{"formula": "Al6SbPAs4", "sg": "Cm", "xc": "HSE03", "remark": "doubtful: it includes the strain energy of another functional's geometry", "energy of mixing from Al3PAs2 and Al3SbAs2 in the Imm2 structure [meV/atom]": 9.802}
{"formula": "Mn2CdSi", "sg": "P4/mmm", "case": "(110) surface, 5.8 Å film", "xc": "GGA-PBEsol", "density of states within about 0.2 eV of the Fermi level [states/eV per atom]": 0.857, "spin polarisation near the Fermi level [%]": -22.71, "largest spin moment on one atom [μB]": 2.826}
{"formula": "scandium mononitride", "case": "film with its surfaces parallel to the (001) planes, about 14 Å thick", "xc": "GGA-PBE", "ionization potential [eV]": 3.58}
{"formula": "TiNb7N8", "sg": "Pmm2", "case": "Ta substituting for Nb (site 5 of 5), 7.14% Ta", "xc": "r²SCAN", "density of states within about 0.4 eV of the Fermi level [states/eV per atom]": 0.265}
{"formula": "niobium nitride (Nb₃N₅)", "sg": "Cmcm, #63", "xc": "GGA-PBEsol", "volume [Å³/atom]": 12.6}
{"formula": "In2SeS", "sg": "P-3m1", "case": "neutral S-on-Se antisite, under -1.5% of biaxial strain in the (0001) plane, 32-atom cell, from the pure elements", "xc": "LDA", "remark": "doubtful: it includes the strain energy of another functional's geometry", "formation energy [eV]": -0.29}
{"formula": "AlGaNAs(112̄0) surface", "sg": "P3m1, #156", "case": "9.0 Å film", "xc": "GGA-PBE", "electron affinity [eV]": 4.62}
{"formula": "Cs2ZrBr3I3", "sg": "R3m", "case": "neutral Zr vacancy, 36-atom cell", "xc": "GGA-PBEsol", "net spin moment of the cell [μB]": 2, "largest spin moment on one atom [μB]": 0.608}
{"formula": "Cu3Au-type Zn₃Ti(111) surface", "case": "4.5 Å film", "xc": "LDA (VWN)", "density of states within about 0.2 eV of the Fermi level [states/eV per atom]": 0.757}
{"formula": "chalcopyrite copper gallium selenide(110) surface", "sg": "I4̄2d, #122", "case": "17.7 Å film", "xc": "r²SCAN", "ionization potential [eV]": 5.20}
{"formula": "hafnium zirconium titanium oxide (HfZrTi₂O₈)", "sg": "Imm2, #44", "xc": "GGA-PBE", "volume [Å³/atom]": 11.8}
{"formula": "niobium(IV) carbide", "case": "film with its surfaces parallel to the (001) planes, about 11 Å thick, with Ti for the outermost Nb", "xc": "GGA-PBEsol", "work function [eV]": 4.04}
{"formula": "MgNa₄Te₂Cl₂", "sg": "I4/mmm, #139", "xc": "HSE06@PBE", "theoretical band gap [eV]": 1.45}
{"formula": "magnesium scandium aluminum oxide (MgScAlO₄)", "sg": "R3m, #160", "case": "(112̄0) face, 6.5 Å film", "xc": "r²SCAN", "surface energy [J/m2]": 1.39}
{"formula": "matlockite (PbFCl)", "case": "(100) face, 4.0 Å film", "xc": "LDA", "ionization potential [eV]": 7.12}
{"formula": "Sn2Si3C5", "sg": "P3m1", "xc": "r²SCAN", "electron effective mass [m_e]": 0.36}
{"formula": "GaBP2", "sg": "P3m1", "xc": "GGA-PBEsol", "shear modulus (Hill average) [GPa]": 81.68, "Young's modulus (Hill average) [GPa]": 197.0, "elastic constant C11 [GPa]": 218.0, "elastic constant C12 [GPa]": 52.05, "elastic constant C13 [GPa]": 40.63}
{"formula": "tungsten titanium nitride (WTiN₂)", "sg": "P3̄m1, #164", "case": "(101̄0) face, 4.9 Å film", "xc": "GGA-PBEsol", "mean distance to the nearest neighbour [Å]": 2.038, "distance between the film's outermost nuclei [Å]": 3.648, "shortest distance between two atoms [Å]": 1.963}
{"formula": "barium strontium zirconium oxide (BaSrZrO₄)", "sg": "Cmcm, #63", "xc": "r²SCAN", "volume [Å³/atom]": 16.2}
{"formula": "gallium scandium nitride (Ga₅ScN₆)", "sg": "R3, #146", "case": "neutral Oᵢ center, 24-atom cell, from the pure elements", "xc": "WC", "remark": "doubtful: it includes the strain energy of another functional's geometry", "formation energy [eV]": 1.02}
{"formula": "cadmium telluride", "case": "film with its surfaces parallel to the (101̄0) planes, about 12 Å thick", "xc": "GGA-PBE", "electron affinity [eV]": 3.83}
{"formula": "SnSiO4", "sg": "I41/amd", "case": "(110) surface, 9.3 Å film", "xc": "LDA", "remark": "doubtful: it includes the strain energy of another functional's geometry", "surface energy [J/m2]": 1.43}
{"formula": "HgCdSSe(112̄0) surface", "sg": "R3m, #160", "case": "4.3 Å film", "xc": "SevenNet-0 (machine-learned potential)", "surface energy [J/m2]": 0.15}
{"formula": "indium gallium nitride (InGaN₂)", "sg": "P3m1, #156", "case": "P_N center (site 5 of 6), 1 in 18", "xc": "LDA", "lattice constant a [Å]": 3.349, "lattice constant c [Å]": 16.58, "mean distance from the doped site to its 4 nearest neighbours [Å]": 2.330, "change in volume per atom [%]": 3.270}